formula & case & functional & result \\
\hline
second intermediate in the aqueous cleavage of the Si-Sn bond of SiF3-SnH3 (a cluster model of SiGeSn) by water & 3 further explicit waters, in pure water, associative path; at this point: adduct & B3LYP-D4/C-PCM & Si-Sn distance (bond to the leaving group) 2.583 Å; Si-O distance (new bond) 1.694 Å; angle between the new bond and the bond to the leaving group 122 degrees \\
second transition state for hydrolysis of the Si–Sn bond in the SiGeSn cluster model Si(OH)₃-SnH₃ in water & 3 further explicit waters, in pure water, associative path; at this point: Si-Sn breaks & B3LYP-D4/C-PCM & Si-Sn distance (bond to the leaving group) 3.131 Å; magnitude of the imaginary frequency 110 cm-1 \\
the fifth transition state in the aqueous oxidation of the Si-Sn bond of SiF3-SnH3 (a cluster model of SiGeSn) by HO2⁻ & 3 further explicit waters, etchant at 1 mol/L, multistep oxidation; at this point: H transfer & B3LYP-D4/C-PCM & Si-Sn distance (bond to the leaving group) 4.530 Å; magnitude of the imaginary frequency 360 cm-1 \\
second intermediate in the aqueous cleavage of the Si-Sn bond of SiH3-SnH3 (a cluster model of SiGeSn) by F⁻ & 3 further explicit waters, etchant at 1 mol/L, associative path; at this point: with the bond broken and a new group on the center & B3LYP-D4/C-PCM & Si-Sn distance (bond to the leaving group) 3.677 Å; Si-F distance (new bond) 1.713 Å; angle between the new bond and the bond to the leaving group 174 degrees \\
TS2 (aqueous Si–Sn cleavage by OH⁻, SiH₂(OH)-SnH₃ cluster model of SiGeSn) & 3 further explicit waters, etchant at 1 mol/L, associative path; at this point: Si-Sn breaks & B3LYP-D4/C-PCM & Si-Sn distance (bond to the leaving group) 2.779 Å; magnitude of the imaginary frequency 129 cm-1 \\
transition state 1 of the Si(OH)₃-SnH₃ + OH⁻ reaction in water (Si–Sn scission, cluster model of SiGeSn) & 3 further explicit waters, etchant at 1 mol/L, associative path; at this point: Si-O forms and H transfer & B3LYP-D4/C-PCM & Si-Sn distance (bond to the leaving group) 2.561 Å; magnitude of the imaginary frequency 140 cm-1; Si-O distance (forming bond) 2.460 Å; angle between the forming bond and the bond to the leaving group 78 degrees \\
second transition state in the aqueous oxidation of the Si-Sn bond of SiH2(OH)-SnH3 (a cluster model of SiGeSn) by peracetic acid & 3 further explicit waters, etchant at 1 mol/L, multistep oxidation; at this point: Sn-O forms, Si-Sn breaks, O-O breaks and H transfer & B3LYP-D4/C-PCM & Si-Sn distance (bond to the leaving group) 2.642 Å; magnitude of the imaginary frequency 337 cm-1 \\
transition state 1 of the SiH₃-SnH₃ + HF₂⁻ reaction in water (Si–Sn scission, cluster model of SiGeSn) & 3 further explicit waters, etchant at 1 mol/L, associative path; at this point: Si-F forms & B3LYP-D4/C-PCM & Si-Sn distance (bond to the leaving group) 2.637 Å; magnitude of the imaginary frequency 135 cm-1; Si-F distance (forming bond) 2.256 Å; angle between the forming bond and the bond to the leaving group 179 degrees \\
first TS on the Si–Sn cleavage pathway for water attack on the SiGeSn model cluster SiH₂(OH)-SnH₃ in aqueous solution & 3 further explicit waters, in pure water, direct path with no adduct; at this point: Si-O forms, Si-Sn breaks and H transfer & B3LYP-D4/C-PCM & Si-Sn distance (bond to the leaving group) 3.657 Å; magnitude of the imaginary frequency 331 cm-1; Si-O distance (forming bond) 1.712 Å; angle between the forming bond and the bond to the leaving group 177 degrees \\
first intermediate of Si–Sn bond scission in SiF₃-SnH₃ (SiGeSn cluster model) by HF in water & 3 further explicit waters, etchant at 1 mol/L, associative path; at this point: adduct & B3LYP-D4/C-PCM & Si-Sn distance (bond to the leaving group) 2.586 Å \\
the second transition state in the aqueous cleavage of the Si-Sn bond of SiF3-SnH3 (a cluster model of SiGeSn) by HF & 3 further explicit waters, etchant at 1 mol/L, associative path; at this point: Si-Sn breaks & B3LYP-D4/C-PCM & Si-Sn distance (bond to the leaving group) 3.463 Å; magnitude of the imaginary frequency 72 cm-1 \\
third TS in the Si-Sn bond-breaking reaction between OH⁻(aq) and the SiGeSn model cluster SiH₃-SnH₃ & 3 further explicit waters, etchant at 1 mol/L, associative path; at this point: H transfer & B3LYP-D4/C-PCM & Si-Sn distance (bond to the leaving group) 4.334 Å; magnitude of the imaginary frequency 1094 cm-1 \\
the first intermediate in the aqueous cleavage of the Si-Sn bond of SiH3-SnH3 (a cluster model of SiGeSn) by HF2⁻ & 3 further explicit waters, etchant at 1 mol/L, associative path; at this point: adduct & B3LYP-D4/C-PCM & Si-Sn distance (bond to the leaving group) 3.139 Å; Si-F distance (new bond) 1.706 Å; angle between the new bond and the bond to the leaving group 178 degrees \\
fourth transition state in the aqueous oxidation of the Si-Sn bond of SiF3-SnH3 (a cluster model of SiGeSn) by HO2⁻ & 3 further explicit waters, etchant at 1 mol/L, multistep oxidation; at this point: H transfer & B3LYP-D4/C-PCM & Si-Sn distance (bond to the leaving group) 4.857 Å; magnitude of the imaginary frequency 77 cm-1 \\
seventh intermediate in the aqueous oxidation of the Si-Sn bond of SiF3-SnH3 (a cluster model of SiGeSn) by HO2⁻ & 3 further explicit waters, etchant at 1 mol/L, multistep oxidation; at this point: adduct & B3LYP-D4/C-PCM & Si-Sn distance (bond to the leaving group) 2.604 Å; Si-O distance (new bond) 1.765 Å; angle between the new bond and the bond to the leaving group 85 degrees \\
TS1 for Si-Sn cleavage of SiH₃-SnH₃ (SiGeSn cluster model) by aqueous F⁻ & 3 further explicit waters, etchant at 1 mol/L, associative path; at this point: Si-F forms & B3LYP-D4/C-PCM & Si-Sn distance (bond to the leaving group) 2.630 Å; magnitude of the imaginary frequency 121 cm-1; Si-F distance (forming bond) 2.311 Å; angle between the forming bond and the bond to the leaving group 180 degrees \\
third TS in the Si-Sn bond-breaking reaction between OH⁻(aq) and the SiGeSn model cluster SiH₂(OH)-SnH₃ & 3 further explicit waters, etchant at 1 mol/L, associative path; at this point: H transfer & B3LYP-D4/C-PCM & Si-Sn distance (bond to the leaving group) 4.169 Å; magnitude of the imaginary frequency 1062 cm-1 \\
third transition state in the aqueous cleavage of the Si-Sn bond of SiF3-SnH3 (a cluster model of SiGeSn) by water & 3 further explicit waters, in pure water, associative path; at this point: Si-Sn breaks & B3LYP-D4/C-PCM & Si-Sn distance (bond to the leaving group) 3.159 Å; magnitude of the imaginary frequency 93 cm-1 \\
the second intermediate in the aqueous oxidation of the Si-Sn bond of SiF3-SnH3 (a cluster model of SiGeSn) by HO2⁻ & 3 further explicit waters, etchant at 1 mol/L, multistep oxidation; at this point: with the bond broken and a new group on the center & B3LYP-D4/C-PCM & Si-Sn distance (bond to the leaving group) 4.604 Å; Si-O distance (new bond) 1.575 Å; angle between the new bond and the bond to the leaving group 92 degrees \\
third intermediate in the aqueous cleavage of the Si-Sn bond of SiH2(OH)-SnH3 (a cluster model of SiGeSn) by HF2⁻ & 3 further explicit waters, etchant at 1 mol/L, direct path with no adduct; at this point: with the bond broken and a new group on the center & B3LYP-D4/C-PCM & Si-Sn distance (bond to the leaving group) 5.427 Å \\
TS1 for Si-Sn cleavage of Si(OH)₃-SnH₃ (SiGeSn cluster model) by aqueous F⁻ & 3 further explicit waters, etchant at 1 mol/L, associative path; at this point: Si-F forms & B3LYP-D4/C-PCM & Si-Sn distance (bond to the leaving group) 2.565 Å; magnitude of the imaginary frequency 124 cm-1; Si-F distance (forming bond) 2.177 Å; angle between the forming bond and the bond to the leaving group 79 degrees \\